DFT results

With DFT (r2SCAN), we obtain for Ge replacing Al in orthorhombic CsAlH4 (1 of 4 replaced) (remark: doubtful: it includes the strain energy of another functional's geometry) a substitution energy of 2.38 eV.